{"compound": "Ca8Mg2Rh", "space_group": "C2/m", "method": "HSE06 hybrid DFT", "remark": "doubtful: it includes the strain energy of another functional's geometry", "heat of formation [eV atom⁻¹]": -0.1}
{"compound": "intermetallic Pd6Al5", "space_group": "Immm", "method": "PET-OMat-S (machine-learned potential)", "heat of formation [eV atom⁻¹]": -0.8}
{"compound": "GaSn2As (gallium tin arsenide)", "space_group": "I-42d", "method": "HSE06 hybrid DFT", "heat of formation [eV atom⁻¹]": -0.1}
{"compound": "Co8Fe4SiGe3", "space_group": "Pm-3m", "method": "PET-OMat-S (machine-learned potential)", "heat of formation [eV atom⁻¹]": -0.2}
{"compound": "CaIr2GaSi", "space_group": "P4/nmm", "method": "r2SCAN meta-GGA", "heat of formation [eV atom⁻¹]": -0.9}
{"compound": "BeHg3TeS3", "space_group": "R3m", "method": "SevenNet-0 (machine-learned potential)", "heat of formation [eV atom⁻¹]": -0.3}
{"compound": "intermetallic AgAu5Cu", "space_group": "Imm2", "method": "r2SCAN meta-GGA", "heat of formation [eV atom⁻¹]": 0.0}
{"compound": "intermetallic ZrSc3Ir6In4", "space_group": "Pm", "method": "DFT (PBEsol)", "heat of formation [eV atom⁻¹]": -0.6}
{"compound": "HfGe (hafnium germanide)", "space_group": "Cmcm", "method": "DFT (PBEsol)", "heat of formation [eV atom⁻¹]": -0.7}
{"compound": "Y4ScSb5 (yttrium scandium antimonide)", "space_group": "I4/m", "method": "SevenNet-l3i5 (machine-learned potential)", "heat of formation [eV atom⁻¹]": -1.1}
{"compound": "intermetallic HfTiMoCu", "space_group": "P4mm", "method": "DFT-LDA", "remark": "doubtful: it includes the strain energy of another functional's geometry", "heat of formation [eV atom⁻¹]": -0.1}
{"compound": "HfTi3Ta4Si4 (hafnium titanium tantalum silicide)", "space_group": "Amm2", "method": "DFT (PBEsol)", "heat of formation [eV atom⁻¹]": -0.6}
{"compound": "intermetallic ScTiCu4Al2", "space_group": "I4_1/amd", "method": "SG4", "remark": "doubtful: it includes the strain energy of another functional's geometry", "heat of formation [eV atom⁻¹]": -0.4}
{"compound": "InAlTeS2", "space_group": "Cm", "method": "r2SCAN+D3(BJ)-ATM", "heat of formation [eV atom⁻¹]": -0.8}
{"compound": "Nb2TaMo6", "space_group": "C2/m", "method": "PET-OMat-S (machine-learned potential)", "heat of formation [eV atom⁻¹]": -0.1}
{"compound": "intermetallic TiPtCoCu", "space_group": "P2_1/m", "method": "PET-OMat-S (machine-learned potential)", "heat of formation [eV atom⁻¹]": -0.4}
{"compound": "BaSrCa6Se8 (barium strontium calcium selenide)", "space_group": "Imm2", "method": "SOGGA", "heat of formation [eV atom⁻¹]": -1.9}
{"compound": "Sc2CoAl4Ge2", "space_group": "I4/mmm", "method": "MS-B86bl", "remark": "doubtful: it includes the strain energy of another functional's geometry", "heat of formation [eV atom⁻¹]": -0.6}
{"compound": "MgGa2GeO6", "space_group": "C2/c", "method": "HSE06 hybrid DFT", "heat of formation [eV atom⁻¹]": -2.0}
{"compound": "Ba2Ta15O32 (barium tantalum oxide)", "space_group": "R-3", "method": "DFT (PBEsol)", "heat of formation [eV atom⁻¹]": -2.8}
{"compound": "Ba3Sr3ZrO8 (barium strontium zirconium oxide)", "space_group": "C2/m", "method": "SOGGA11", "heat of formation [eV atom⁻¹]": -2.4}
{"compound": "silver(II,III) oxide (Ag3O4)", "space_group": "P2_1/c", "method": "DFT (PBEsol)", "heat of formation [eV atom⁻¹]": -0.1}
{"compound": "Zr6SeS3", "space_group": "Amm2", "method": "HSE06 hybrid DFT", "heat of formation [eV atom⁻¹]": -1.3}
{"compound": "intermetallic MgPt5Al2", "space_group": "I4/mmm", "method": "r2SCAN meta-GGA", "heat of formation [eV atom⁻¹]": -0.9}